{"formula": "Mo6RhGa", "sg": "Pm-3", "xc": "AM05", "remark": "doubtful: it includes the strain energy of another functional's geometry", "formation energy per atom [eV/atom]": -0.1}
{"formula": "MgPtGa", "sg": "P63/mmc", "xc": "PBEsol", "formation energy per atom [eV/atom]": -0.7}
{"formula": "TlCuO2", "sg": "P63/mmc", "xc": "r²SCAN", "formation energy per atom [eV/atom]": -0.7}
{"formula": "TaMoRhCu5", "sg": "Cm", "case": "2/2 superlattice", "xc": "PBEsol", "formation energy per atom [eV/atom]": 0.1}
{"formula": "AgAuP2O4", "sg": "Pm", "case": "1/1 superlattice", "xc": "r2SCAN+D3(BJ)", "formation energy per atom [eV/atom]": -1.2}
{"formula": "Ge2InGaBi2Se2", "sg": "P3m1", "case": "2/2 superlattice", "xc": "MACE-MPA-0+D3(BJ) (machine-learned potential)", "formation energy per atom [eV/atom]": -0.1}
{"formula": "Nb3In", "sg": "Pm-3n", "xc": "TM", "remark": "doubtful: it includes the strain energy of another functional's geometry", "formation energy per atom [eV/atom]": -0.1}
{"formula": "titanium monotelluride", "sg": "P-6m2", "xc": "RPA@r2SCAN", "formation energy per atom [eV/atom]": -0.7}
{"formula": "Ta3Pt", "sg": "Pm-3n", "xc": "r²SCAN", "formation energy per atom [eV/atom]": -0.5}
{"formula": "Pt2Mg3Ag3", "sg": "R-3m", "case": "1/1 superlattice", "xc": "rSCAN", "formation energy per atom [eV/atom]": -0.4}
{"formula": "BaAg2", "sg": "P6/mmm", "xc": "RPA@r2SCAN", "formation energy per atom [eV/atom]": -0.2}
{"formula": "dichromium carbide", "sg": "I4/mcm", "xc": "SevenNet-0 (machine-learned potential)", "formation energy per atom [eV/atom]": -0.2}
{"formula": "HgSnSe", "sg": "Cmme", "xc": "PET-OMat-S (machine-learned potential)", "formation energy per atom [eV/atom]": -0.3}
{"formula": "Sn3Te", "sg": "P4/mmm", "xc": "rMS-RPBEl", "formation energy per atom [eV/atom]": -0.1}
{"formula": "MgIr2Sn2", "sg": "Pmmn", "xc": "revTPSS", "remark": "doubtful: it includes the strain energy of another functional's geometry", "formation energy per atom [eV/atom]": -0.3}
{"formula": "SrCaAu2Zn2", "sg": "Pmc21", "case": "1/1 superlattice", "xc": "PBEsol", "formation energy per atom [eV/atom]": -0.6}
{"formula": "BaSrMg2Si2", "sg": "P4mm", "xc": "AM05", "remark": "doubtful: it includes the strain energy of another functional's geometry", "formation energy per atom [eV/atom]": -0.4}
{"formula": "YLu", "sg": "P-3m1", "case": "2 + 2 superlattice", "xc": "PBEsol", "formation energy per atom [eV/atom]": 0.0}
{"formula": "Hf2Zr2C2SeS", "sg": "P3m1", "case": "2/2 superlattice", "xc": "N12", "formation energy per atom [eV/atom]": -1.3}
{"formula": "Ag4PtAu", "sg": "P-3m1", "case": "1/1 superlattice", "xc": "LDA", "formation energy per atom [eV/atom]": 0.0}
{"formula": "Cr2Ru2Fe2InGa", "sg": "P-4m2", "case": "1 + 1 superlattice", "xc": "N12", "formation energy per atom [eV/atom]": 0.0}
{"formula": "VCoSi", "sg": "P63/mmc", "xc": "r²SCAN", "formation energy per atom [eV/atom]": -0.4}
{"formula": "WNiRh", "sg": "C2/m", "case": "2 + 2 superlattice", "xc": "r²SCAN", "formation energy per atom [eV/atom]": -0.1}
{"formula": "In2SeS", "sg": "P4/nmm", "case": "2 + 2 superlattice", "xc": "PBEsol", "formation energy per atom [eV/atom]": -0.4}
{"formula": "MgCdAt4", "sg": "I-4", "case": "3/3 superlattice", "xc": "PBEsol", "formation energy per atom [eV/atom]": -0.8}
{"formula": "CuInSeS", "sg": "I212121", "case": "1/1 superlattice", "xc": "N12", "formation energy per atom [eV/atom]": -0.4}
{"formula": "RbKAuP", "sg": "Ama2", "xc": "PBEsol+D3(BJ)", "remark": "doubtful: it includes the strain energy of another functional's geometry", "formation energy per atom [eV/atom]": -0.4}
{"formula": "Ni3Li", "sg": "Pm-3m", "xc": "r²SCAN", "formation energy per atom [eV/atom]": 0.1}
{"formula": "potassium peroxide", "sg": "Cmce", "experiment": "formation enthalpy = -494.1 kJ/mol for K2O2 (298.15 K)", "xc": "rSCAN", "remark": "doubtful: it includes the strain energy of another functional's geometry", "formation energy per atom [eV/atom]": -1.2}
{"formula": "Ba8PbGeP2", "sg": "P4/mmm", "case": "1/1 superlattice", "xc": "r²SCAN", "formation energy per atom [eV/atom]": -0.8}
{"formula": "ZrHfSi2", "sg": "Pmn21", "xc": "rev-vdW-DF2", "remark": "doubtful: it includes the strain energy of another functional's geometry", "formation energy per atom [eV/atom]": -0.9}
{"formula": "Cr2Co2SiGe", "sg": "P-6m2", "case": "3/3 superlattice", "xc": "LAK", "remark": "doubtful: it includes the strain energy of another functional's geometry", "formation energy per atom [eV/atom]": 0.1}